{"formula": "Cd3SSe2", "sg": "I-4m2", "xc": "DFT-PBE", "bulk modulus [GPa]": 48}
{"formula": "Sr2AgAuAs2", "sg": "P-6m2", "xc": "PET-OMat-S (machine-learned potential)", "bulk modulus [GPa]": 52}